Calculated properties

- monoclinic zirconia (space group P2_1/c), gallium replacing zirconium adjacent to hafnium replacing zirconium, charge 0, spin 1/2, about C1 symmetry, nucleus: O with 3 Zr at 2.03 to 2.18 Å, 2.93 Å from the atom with the most spin: HSE (remark: a lower, rearranged state exists) net p spin on the atom (in its PAW sphere) 0.022 electrons
- monoclinic HfO2 (space group P21/c), Zr on Hf's site next to interstitial O, charge -1, spin 1/2, about C1 symmetry, nucleus: O with 2 O at 2.03 to 2.31 Å, 2 Hf at 2.10 to 2.18 Å and 1 Zr at 2.35 Å, part of the defect and with the most spin: HSE (remark: this charge is never the stable one) net p spin on the atom (in its PAW sphere) 0.512 electrons
- α-Al2O3 (space group R-3c), Cl on O's site next to Y on Al's site, charge +2, spin 1/2, about C1 symmetry, nucleus: O with 3 Al at 1.86 to 1.94 Å and 1 Y at 2.09 Å, 2.2 Å from the atom with the most spin: HSE net p spin on the atom (in its PAW sphere) 0.159 electrons
- h-boron nitride, beryllium replacing boron adjacent to beryllium replacing boron, at the measured lattice, charge 0, spin 1, about C1 symmetry, nucleus: N with 2 B at 1.46 to 1.47 Å and 1 Be at 1.65 Å, 2.71 Å from the atom with the most spin: HSE net p spin on the atom (in its PAW sphere) 0.403 electrons